First-principles data

[r2SCAN on r2SCAN+rVV10 geometries] pristine Mo(110), surface Mo atom (bonded to H and 10 Mo, and to Si of the adsorbate; level with the adsorbate-free surface's top heavy atom; one of 2 alike) beside intact adsorbed SiH3(NMe2), coverage 0.89 per nm² (remark: at best metastable, as a reacted form is lower): Bader effective charge of molybdenum in the ground state = 0.13 e, Bader charge on core-ionised Mo, counting the hole's positive charge = -0.35 e
[r2SCAN] amorphous Al2O3 film with Mo(110) top and bottom electrodes and 6.2 × 10¹⁴ cm⁻² of extra oxygen, Mo atom (bonded to 1 O at 2.07 Å and 8 Mo at 2.58 to 3.23 Å; 2.5 Å from the defect's centre; in the electrode's outer plane) at an O vacancy (1.2 Å outside the electrode's outer plane) in a stack (remark: one small model of the interface; the stack has a lower, rebuilt form): Bader atomic charge QB(Mo) in the electronic ground state = 0.29 e